Simulation summary

Ta2NbSi6 in No. 21, +2.4% axial strain along [010] at fixed cross-section by PBEsol → electronic DOS in a window of about ±0.2 eV centered on the Fermi energy 0.345 states/eV per atom, strain energy per atom 9.081 meV atom⁻¹, uniaxial normal stress (compression negative) 8.302 GPa